At the PET-OMat-S (machine-learned potential) level, LaZn [#221] (lattice fixed to that of YZn) shows a bulk modulus of 80 GPa.
In the lab, Fe (Im-3m) shows a bulk modulus of 160 GPa (approximate value). According to r²SCAN, α-iron has a bulk modulus of 179 GPa.
According to SevenNet-l3i5 (machine-learned potential), Heusler MnFe2Al [#225] (remark: not the ground state) has a bulk modulus of 184 GPa.
Experiment gives CrFeCoNi (fcc, Fm-3m) a bulk modulus of 206 GPa (3rd-order Birch-Murnaghan fit, high-pressure XRD). At the MEAM (force field) level, CrFeCoNi [#25] shows a bulk modulus of 195 GPa.
According to PBE, Na2CdPb [#216] has a bulk modulus of 23 GPa.
At the PBEsol level, ScAl3O6 [#146] shows a bulk modulus of 219 GPa.
According to PET-MAD-S 1.6 (machine-learned potential), Pt4SiSn3 [Pm] has a bulk modulus of 129 GPa.
According to PET-OMat-S (machine-learned potential), La5Sn3 [#193] has a bulk modulus of 42 GPa.
At the LDA level, Al3As2Sb [P3m1] shows a bulk modulus of 68 GPa.
According to SevenNet-0 (machine-learned potential), CoPt3Al6 [P3m1] has a bulk modulus of 134 GPa.
According to PET-OMat-S (machine-learned potential), NiCoB [#69] has a bulk modulus of 260 GPa.
At the MACE-MPA-0 (machine-learned potential) level, Ba2TiNbO6 [#123] shows a bulk modulus of 158 GPa.